First-principles data

cubic Al₈SbAs₇ (F-43m), carbon at an interstitial site (Cᵢ), alloy with an ordered atomic arrangement by HSE06 -> C–As nearest-neighbour bond length for charge +1 1.84 Å, C–As nearest-neighbour bond length for charge 0 1.85 Å, C–As nearest-neighbour bond length for charge -1 1.93 Å, C–Al nearest-neighbour bond length for charge -2 1.93 Å